Calculations on ZnMgSi2N4 in Pc, #7 (+5.4% shear strain between [010] and [001]) with GGA-PBE yield an average nearest-neighbor distance ⟨dNN⟩ of 1.831 angstrom, a shortest center-to-vertex distance in the Mg coordination polyhedron of 2.065 angstrom and a longest Mg–neighbour distance in the first coordination sphere of 2.132 angstrom.

With GGA-PBE, we obtain for VZrH4 in C2/m, #12 (on the lattice of ZrTiH4) an average nearest-neighbor distance ⟨dNN⟩ of 1.923 angstrom and a V-site bond length averaged over the 8 nearest neighbours of 1.942 angstrom.

Calculations on LaPt2Si2 in P4/nmm (+1.2% shear strain between [001] and [110]) with GGA-PBE yield an average nearest-neighbor distance ⟨dNN⟩ of 2.630 angstrom, a shortest center-to-vertex distance in the Pt coordination polyhedron of 2.467 angstrom and a longest Pt–neighbour distance in the first coordination sphere of 2.521 angstrom.

With PBE+D3(BJ), we obtain for indium oxide bromide in Pmmn, #59 (+4.5% uniaxial strain along [010], other dimensions held) an average nearest-neighbor distance ⟨dNN⟩ of 2.382 angstrom, a shortest center-to-vertex distance in the In coordination polyhedron of 2.226 angstrom and a longest In–neighbour distance in the first coordination sphere of 2.248 angstrom.

Calculations on SnGeN2 in P-6m2, #187 (on the lattice of ZnGeN2) with rev-vdW-DF2 yield an average nearest-neighbor distance ⟨dNN⟩ of 1.883 angstrom and a Sn-site bond length averaged over the 3 nearest neighbours of 1.883 angstrom.

Calculations on Al2CS in P3m1, #156 with GGA-PBEsol (remark: doubtful) yield an average nearest-neighbor distance ⟨dNN⟩ of 2.034 angstrom, an a-axis length of 3.431 angstrom and a mean first-shell distance at the Al site of 1.985 angstrom.

With r²SCAN, we obtain for lanthanum monogermanide in Pnma, #62 (on the lattice of LaSi) an average nearest-neighbor distance ⟨dNN⟩ of 2.880 angstrom and a Ge-site bond length averaged over the 2 nearest neighbours of 2.631 angstrom.

Calculations on Ge3SiO8 in C2/m, #12 (+2.25% uniaxial strain along [100], other dimensions held) with GGA-PBEsol yield an average nearest-neighbor distance ⟨dNN⟩ of 1.836 angstrom, a shortest center-to-vertex distance in the O coordination polyhedron of 1.791 angstrom and a longest O–neighbour distance in the first coordination sphere of 1.953 angstrom.

With GGA-PBE, we obtain for ScPb2NbO6 in Pmm2 (-4.5% biaxial strain in the (010) plane, other dimensions held) an average nearest-neighbor distance ⟨dNN⟩ of 2.021 angstrom, a shortest center-to-vertex distance in the Sc coordination polyhedron of 1.958 angstrom and a longest Sc–neighbour distance in the first coordination sphere of 2.131 angstrom.

Calculations on ZrHfGe2O8 in P-4m2, #115 (on the lattice of HfZrTi2O8) with GGA-PBE yield an average nearest-neighbor distance ⟨dNN⟩ of 1.977 angstrom and a Ge-site bond length averaged over the 4 nearest neighbours of 1.955 angstrom.

With GGA-PBE, we obtain for Sr2ZrRuO6 in I4/m (+2% uniaxial strain along [001], other dimensions held) an average nearest-neighbor distance ⟨dNN⟩ of 2.153 angstrom, a shortest center-to-vertex distance in the Sr coordination polyhedron of 2.677 angstrom and a longest Sr–neighbour distance in the first coordination sphere of 3.142 angstrom.

Calculations on ZrTi5CrN7 in I4mm, #107 (+3.6% shear strain between [001] and [100]) with GGA-PBEsol yield an average nearest-neighbor distance ⟨dNN⟩ of 2.054 angstrom, a shortest center-to-vertex distance in the Ti coordination polyhedron of 1.963 angstrom and a longest Ti–neighbour distance in the first coordination sphere of 2.313 angstrom.

With PBE+D3(BJ), we obtain for Pt3V2SSe9 in P3m1, #156 (+1.5% shear strain between [0001] and [1-100]) an average nearest-neighbor distance ⟨dNN⟩ of 2.499 angstrom, a shortest center-to-vertex distance in the Pt coordination polyhedron of 2.497 angstrom and a longest Pt–neighbour distance in the first coordination sphere of 2.505 angstrom.

With GGA-PBEsol, we obtain for Ga3AlAs4 in I-42m (+3% uniaxial strain along [100], other dimensions held) an average nearest-neighbor distance ⟨dNN⟩ of 2.486 angstrom, a shortest center-to-vertex distance in the As coordination polyhedron of 2.484 angstrom and a longest As–neighbour distance in the first coordination sphere of 2.491 angstrom.

Calculations on orthorhombic tridymite (silicon dioxide) in C2221, #20 (+3% uniaxial strain along [010], other dimensions held) with GGA-PBEsol yield an average nearest-neighbor distance ⟨dNN⟩ of 1.616 angstrom, a shortest center-to-vertex distance in the Si coordination polyhedron of 1.613 angstrom and a longest Si–neighbour distance in the first coordination sphere of 1.622 angstrom.

Calculations on Sb2STe2 in C2/m, #12 (+2.25% shear strain between [010] and [100]) with PBE+D3(BJ) yield an average nearest-neighbor distance ⟨dNN⟩ of 2.816 angstrom, a shortest center-to-vertex distance in the Sb coordination polyhedron of 2.641 angstrom and a longest Sb–neighbour distance in the first coordination sphere of 3.162 angstrom.